Calculated properties

ωB97M-V//ωB97X-D3(BJ) gives the gas-phase dissociative ionization e⁻ + NbF5(OMe2) → NbF4(OMe2)⁺ + F + 2 e⁻ (remark: not checked against measurements) a reaction threshold energy from thermochemistry at 0 K of 12.41 eV.
B2GP-PLYP-D3(BJ)//ωB97X-D3(BJ) gives the gas-phase dissociative ionization e⁻ + Cu(Me-amd)2 → Cu(Me-amd)⁺ + Me-amd + 2 e⁻ (Me-amd: N,N'-dimethylacetamidinato) (remark: not checked against measurements) a reaction threshold energy from thermochemistry at 0 K of 9.37 eV.
PBE0-D3(BJ)//ωB97X-D3(BJ) predicts that electron-attachment-induced CF₃ loss from gas-phase Mn(CF₃)(CO)₄ giving Mn(CO)₄⁻ (remark: not checked against measurements; the double hybrid and the other functionals disagree) has a reaction threshold energy from thermochemistry at 0 K of 0.29 eV.
B2GP-PLYP-D3(BJ)//ωB97X-D3(BJ) gives the gas-phase ion-pair formation e⁻ + WCl5(SMe) → WCl5⁻ + SMe⁺ (rearranged) + e⁻ (remark: not checked against measurements) a reaction threshold energy from thermochemistry at 0 K of 6.41 eV.
r²SCAN-D4//ωB97X-D3(BJ) predicts that the gas-phase ion-pair formation e⁻ + CrO2(OH)(OtBu) → CrO(OH)(OtBu)⁺ + O⁻ + e⁻ (remark: not checked against measurements; the double hybrid and the other functionals disagree) has a reaction threshold energy from thermochemistry at 0 K of 11.72 eV.
PBE0-D3(BJ)//ωB97X-D3(BJ) gives the gas-phase dissociative electron attachment e⁻ + ZrCl3(hmds) → ZrCl2(hmds) + Cl⁻ (hmds: bis(trimethylsilyl)amido) (remark: not checked against measurements) a reaction threshold energy from thermochemistry at 0 K of 1.42 eV.
CCSD(T)//ωB97X-D3(BJ) predicts that the gas-phase dissociative electron attachment e⁻ + GeMe(OMe)2 → GeMe(OMe)⁻ + OCH3 (remark: not checked against measurements) has a reaction threshold energy from thermochemistry at 0 K of 1.83 eV.
CCSD(T)//ωB97X-D3(BJ) gives the gas-phase dissociative electron attachment e⁻ + Rh(allyl)(CO)2 → Rh(allyl)(CO)⁻ + CO (remark: not checked against measurements) a reaction threshold energy from thermochemistry at 0 K of 0.96 eV.